{"formula": "AlFe₂Si", "sg": "Fm3̄m, No. 225", "xc": "GGA-PBEsol", "shear modulus (Hill average) [GPa]": 135.8, "Young's modulus (Hill average) [GPa]": 341.6, "Poisson's ratio (Hill average)": 0.257, "longitudinal speed of sound in a polycrystal [km/s]": 8.008, "transverse speed of sound in a polycrystal [km/s]": 4.577, "elastic Debye temperature [K]": 687.6}